DFT results

compound  system  method  remark  isotropic hyperfine coupling constant of ¹⁷⁷Hf [MHz]  axial hyperfine constant b of hafnium-177 with A∥ = a + 2b [MHz]
ferroelectric orthorhombic hafnium dioxide  Al-on-Hf substitution, charge 0, spin 1/2, about C1 symmetry, nucleus: Hf with 7 O at 2.01 to 2.36 Å, 2.36 Å from the atom with the most spin  PBEsol on HSE06 geometries  a lower, rearranged state exists; the electron may be partly the host's own; the isotropic part lacks core polarization  -7.93  -0.05